Task: estimate the r2SCAN+rVV10//rev-vdW-DF2 result for the elementary step H2O* ⟶ OH* + H* on a Ru(10-15) surface precovered with 2,3-dimethylbutadiene at 1.2 nm⁻² (1.69 nm² cell, dmbd: 2,3-dimethylbutadiene) (remark: the same calculation in rev-vdW-DF2 missed its lab check on clean surfaces' barriers; the clean surface's cell may differ in width).
Answer: ΔE_TS relative to the clean surface (gas-phase reference for both) 0.00 eV

Q: What does rev-vdW-DF2 give for dissociation of adsorbed H2 into 2 adsorbed H atoms on Ir(211) at an O precoverage of 9.1 nm⁻² (slab cell with a surface area of 1.09 nm²) (remark: this method missed its lab check on clean surfaces' barriers; the layer has a lower arrangement that the search missed; the search may have missed a lower arrangement of the layer; the saddle is mainly another motion than the bond's breaking; the clean surface's value is doubtful)?
A: The ΔE_TS relative to the clean surface (gas-phase reference for both) is 0.00 eV.